With r²SCAN on HSE06 geometries, we obtain for Na_Al in α-Al₂O₃ (charge -1, spin 1/2, about C1 symmetry, nucleus: O with 4 Al at 1.87 to 2.00 Å, 2.78 Å from the atom with the most spin) (remark: in a test radical the isotropic part was over 25% off the all-electron value) an isotropic hyperfine interaction with the oxygen-17 nucleus of -3.64 MHz and an anisotropic ¹⁷O hyperfine coupling constant b (A∥ = a + 2b) of -4.29 MHz.
Calculations on the S_O–Ta_Hf center in monoclinic HfO₂ (charge 0, spin 1/2, on the O site with 3 Hf at a mean 2.08 Å, about C1 symmetry, nucleus: O with 1 Ta at 2.11 Å and 3 Hf at 2.14 to 2.25 Å, 2.11 Å from the atom with the most spin) with DD-PBE0 on HSE06 geometries yield an isotropic hyperfine interaction with the oxygen-17 nucleus of -0.91 MHz, an anisotropic ¹⁷O hyperfine coupling constant b (A∥ = a + 2b) of -6.66 MHz and a N↑ − N↓ in the atom's Voronoi cell of 0.057 electrons.
Calculations on Pd on Zr's site in monoclinic ZrO2 (P21/c) (charge -1, spin 1/2, about C1 symmetry, nucleus: O with 1 Pd at 2.14 Å and 3 Zr at 2.16 to 2.27 Å, 2.14 Å from the atom with the most spin) with r²SCAN on HSE06 geometries (remark: in a test radical the isotropic part was over 25% off the all-electron value) yield an isotropic hyperfine interaction with the oxygen-17 nucleus of -10.4 MHz and an anisotropic ¹⁷O hyperfine coupling constant b (A∥ = a + 2b) of -2.95 MHz.
Calculations on the C_O–Sr_Hf center in HfZrO₄ (Pc, No. 7) (polar orthorhombic phase, Hf and Zr in alternate (001) planes, charge +1, spin 1/2, on the O site with 2 Hf and 2 Zr at a mean 2.19 Å, about C1 symmetry, nucleus: O with 1 C at 1.38 Å, 2 Hf at 2.14 to 2.56 Å and 1 Zr at 2.31 Å, 1.38 Å from the atom with the most spin) with DD-PBE0 on HSE06 geometries (remark: this charge is never the stable one) yield an isotropic hyperfine interaction with the oxygen-17 nucleus of -8.01 MHz, an anisotropic ¹⁷O hyperfine coupling constant b (A∥ = a + 2b) of -15.3 MHz, a ¹⁷O quadrupolar coupling constant C_Q of -6.71 MHz and a N↑ − N↓ in the atom's Voronoi cell of 0.091 electrons.
With r²SCAN on HSE06 geometries, we obtain for Kᵢ in alpha-quartz SiO₂ (P3₂21, No. 154) (charge 0, spin 1/2, about C1 symmetry, nucleus: O with 2 Si at 1.60 to 1.61 Å, 3.59 Å from the atom with the most spin, mean of 2 alike) (remark: this charge is never the stable one; in a test radical the isotropic part was over 25% off the all-electron value) an isotropic hyperfine interaction with the oxygen-17 nucleus of -17.2 MHz and an anisotropic ¹⁷O hyperfine coupling constant b (A∥ = a + 2b) of -1.36 MHz.